ZnO [P6_3mc], Na_Zn at an (a+c)-type threading mixed dislocation, Burgers vector b = 1/3⟨11-23⟩, ξ ∥ [0001], glide plane (1-100), most stable core structure found, defect spacing of 10.4 Å along the dislocation line
functional: DFT (r2SCAN)
dNN(Na) at the dislocation core, q = -1: 2.23 Å
q_Löwdin(Na) at the dislocation core, defect charge q = -1: 0.68 e
core-centre distance of the minimum-energy site, charge -1: 4.8 Å
ΔV/V (Voronoi) of its most favorable site in the clean core (q = -1): 3.8 %

SiC [P6_3mc], Na interstitial at an a-type TED, 4H crystal, dislocation running along [0001], b = 1/3⟨11-20⟩, plane of glide (1-100), energetically preferred core of those found, line coverage of one defect per 10.1 Å
functional: DFT (r2SCAN)
dNN(Na) at the dislocation core, q = -1: 2.25 Å
q_Löwdin(Na) at the dislocation core, defect charge q = -1: 0.72 e
core-centre distance of the minimum-energy site, charge -1: 0.9 Å
ΔV/V (Voronoi) of its most favorable site in the clean core (q = -1): 21.5 %